## V2Al5Ge5 in Cmcm, (010) surface, ending in Al over Ge and 2 Al
DFT (r2SCAN) results
work function: 4.46 eV